DFT results

Crystal; Space group; Functional; Result
Al1 Nb1; Cmmm, no. 65; r2SCAN meta-GGA; "unscreened intraband plasma energy 5.64 eV; lowest of the three principal unscreened plasma energies 4.97 eV; lowest plasmon energy 16.63 eV; −ε′/ε″ (633 nm) 0.24; solar absorptance α_s (opaque) 38 %; luminous transmittance T_lum for a 10 nm thin film 28 %"
CuGa; P6/mmm; r2SCAN meta-GGA; "modulus of rigidity 49.7 GPa; Young's modulus E 129 GPa; transverse contraction ratio 0.30; D_calc 7.35 g/cm3; bulk modulus under hydrostatic loading 108 GPa; universal anisotropy index A^U 0.27"
Rb3AlO3; C2/m; r2SCAN meta-GGA; "elastic constant C11 79.6 GPa; elastic constant C12 19.6 GPa; elastic constant C13 48.1 GPa; elastic constant C22 63.2 GPa; elastic constant C23 23.5 GPa; elastic constant C33 58.9 GPa"
ThHg2Cd; Fm-3m; r2SCAN meta-GGA; E_form -0.3 eV atom⁻¹
Cu3 Ni1; I4/mmm, no. 139; r2SCAN meta-GGA; "C_abs/V of a small sphere in water (400–700 nm) 18 μm²/μm³; C_abs/V of a small sphere in water (700–1350 nm) 4.6 μm²/μm³"
SrGeV2O8; C2/m; r2SCAN meta-GGA; average electron effective mass 3.30 mₑ
Ni1 Rh1 Y3; P21/m, no. 11; r2SCAN meta-GGA; "λ_dip (reflectance) 420 nm; R_min at the reflectivity dip 47 %"
Co1 Ti2 V3; R-3m, no. 166; r2SCAN meta-GGA; "magnitude of C_Q(V) 1.16 MHz; highest-frequency V NQR line 0.242 MHz; Co-site V_zz -1.60 ×10²¹ V/m²; Co quadrupolar asymmetry parameter η_Q 0.00; magnitude of C_Q(Co) 16.3 MHz; highest-frequency Co NQR line 3.49 MHz"